DFT results

crystal, space group, theory, result
Ru2Al2Ge, "I4/mmm, No. 139", r2SCAN, mean atomic volume 13.7 Å^3/atom
Cs2HgSnS4, "C2/m, No. 12", r²SCAN+rVV10, ΔEf -0.88 eV atom⁻¹
Tl3InO6, "R-3, No. 148", HSE06, magnetic moment per atom 0.00 μ_B/atom
Si4SeS7, Cccm, r²SCAN+rVV10, crystallographic density Dx 2.33 g/cc; energy above the convex hull of competing phases 12 meV/atom; cohesive energy per atom 4.32 eV atom⁻¹